Simulation summary

the reaction CH2CCHNCH2* → CH2CCHNCH* + H* on Al/Cu-terminated θ-CuAl2(101) | harmonic transition-state theory on rev-vdW-DF2 (remark: this method missed its lab check on barriers) | log10 of the forward rate constant in s⁻¹ (200 °C) 3.4 | log10 of the forward rate constant in s⁻¹ (300 °C) 5.1 | log10 of the forward rate constant in s⁻¹ (400 °C) 6.3 | log10 of the backward rate constant in s⁻¹ (300 °C, per site at unit coverages) 8.4 | log10 of the reaction probability per collision from the gas (300 °C) 0.0
the reaction Al(iPr-amd)(CH3)* → Al(iPr-amd)* + CH3* on Al/Cu-terminated η2-CuAl(001) (axes b < c < a), iPr-amd: N,N'-diisopropylacetamidinate | harmonic transition-state theory on optB88-vdW//rev-vdW-DF2 (remark: the same calculation in rev-vdW-DF2 missed its lab check on barriers; the barrier may be far too high, as the path may not begin at the reactant's lowest pose) | log10 of the forward rate constant in s⁻¹ (200 °C) 2.4 | log10 of the forward rate constant in s⁻¹ (300 °C) 4.8 | log10 of the forward rate constant in s⁻¹ (400 °C) 6.4 | log10 of the backward rate constant in s⁻¹ (300 °C, per site at unit coverages) 8.5